According to rev-vdW-DF2 on r²SCAN+rVV10 geometries, the reaction Si-CH3 + H2O → Si-OH + CH4 of one molecule with one Si-CH3 bond in methylated silica glass (SiCOH) with equal numbers of methyl groups and Si atoms (simulation cell Si22C22O33H66) (at one 1.84 Å bond picked as typical, with the attacked Si bonded to 3 O and 1 C, and the leaving C to 3 H and 1 Si at angles of 109°, 112° and 112° to the bond) (remark: not checked against measurements; the glass is a bond-switching model) has an energy of the molecule beside the bond before it reacts (relative to the free gas and the empty glass) of -0.19 eV. According to ωB97M-V//PBE0-D3(BJ), the gas-phase reaction Sc(OiPr)3 → Sc(OiPr)2 + OiPr (remark: not checked against measurements) has a bond dissociation enthalpy at 298 K of 476.7 kJ/mol, a Gibbs energy of reaction at 298 K and 1 bar of 428 kJ/mol, a Gibbs energy of reaction at 500 K and 1 bar of 392 kJ/mol and a Gibbs energy of reaction at 700 K and 1 bar of 356 kJ/mol. At the harmonic transition-state theory on RPBE//rev-vdW-DF2 level, the reaction CoCp(CO)2* → Co(CO)2* + (Cp)* on Si-terminated CoSi2(111) (remark: DFT didn't follow the whole path) shows a log10 of the forward rate constant in s⁻¹ (200 °C) of 5.4, a log10 of the forward rate constant in s⁻¹ (300 °C) of 6.7, a log10 of the forward rate constant in s⁻¹ (400 °C) of 7.7, a log10 of the backward rate constant in s⁻¹ (300 °C, per site at unit coverages) of -1.0 and a log10 of the reaction probability per collision from the gas (300 °C) of -12.6. At the optB88-vdW//rev-vdW-DF2 level, the reaction Co(cyclo[C(CHCH3)CHCHCHCH])* → Co* + cyclo[C(CHCH3)CHCHCHCH]* on Co(0001) (remark: the same calculation in rev-vdW-DF2 missed its lab check) shows an activation barrier from the adsorbed reactant of 0.18 eV. According to rev-vdW-DF2, W_4 cluster on the clean α-Al2O3(0001) surface (lowest form found, unreacted with the surface) (remark: the same calculation in r2SCAN+rVV10 missed its lab check) has a binding energy per atom against isolated adatoms (positive if bound) of 3.12 eV, an energy to detach one atom as an isolated adatom of 4.47 eV, an energy per atom relative to the bulk metal of 3.09 eV, a binding energy per atom against free atoms (positive if bound) of 5.64 eV and an energy to split into adsorbed clusters of 2 and 2 atoms of 5.55 eV. According to r²SCAN+rVV10, one Ni atom adsorbed on free-standing monolayer h-BN with a six-atom (one-ring) hole whose 6 rim atoms are each capped by one H (where it lands, in a periodic sheet of 72 atoms) has a highest filled level relative to the vacuum (on the atom's side) of -4.46 eV and a lowest empty level relative to the vacuum (on the atom's side) of -2.00 eV. At the DFT-HSE06 level, Au on Zr's site in PbZrO3 (space group Pbam) shows a highest stable charge of 1 e and a lowest stable charge of -3 e. According to DFT-PBEsol, a lone Ru adatom on an Mo-doped Ru(0001) surface (1/4 of top-layer sites substituted) (remark: not checked against measurements; the added element's arrangement is assumed) has a hopping diffusion barrier in the easiest direction of 0.618 eV. At the r²SCAN+rVV10 level, MeSH adsorbed on Si(100)-(2×1), with one Cl on each dimer atom (coverage 0.85 per nm², intact) shows a deformation energy of the surface of 0.00 eV, a deformation energy of the adsorbate of 0.00 eV, an interaction energy of the deformed adsorbate and surface of -0.23 eV, a nonlocal dispersion term of the adsorption energy of -0.13 eV, a zero-point energy change on adsorption of 0.02 eV and a highest harmonic wavenumber of the adsorbate of 3138 cm-1. According to DFT-r2SCAN, an O atom (bonded to 2 In, 1 Ga and 1 Zn; 3.43 Å from the defect) at an O vacancy holding two H (charge 0; as two H on metals; the missing O was bonded to 1 In, 1 Ga and 2 Zn; nearest metals Ga at 1.9 Å, Zn at 2.1 Å, Zn at 3.1 Å, In at 3.3 Å and In at 3.4 Å) in a-InGaZnO4 obtained at a quenching rate of 270 K ps⁻¹ (remark: not checked against measurements; a learned potential made the glass; includes a lasting rearrangement of the glass; with the core hole its sign may differ) has an initial-state O 1s binding-energy shift (relative to its element's mean in the defect-free film) of 0.01 eV and an initial-state O 1s binding-energy shift (relative to the same atom without the defect) of -0.04 eV. At the r²SCAN+rVV10 on rescaled r²SCAN geometries level, hydrogen hopping between interstitial positions in titanium monosilicide (space group Pnma, #62) (remark: not checked against measurements) shows a migration barrier for diffusion in three dimensions (without zero-point energy) of 0.87 eV and a migration barrier for diffusion in three dimensions (with zero-point energy from r2SCAN) of 0.89 eV. According to HSE06 on r²SCAN+rVV10 geometries, Y,Ta-codoped polar orthorhombic ZrO2 (Pca2₁) with 6.25% Y and 6.25% Ta on the cation sites (clamped to the polar phase's (001) plane at +2% biaxial strain, in its own lowest orientation, one quasi-random Zr28Y2Ta2O64 cell) (remark: not checked against measurements) has an energy relative to the polar Pca21 film of -11.7 meV per formula unit.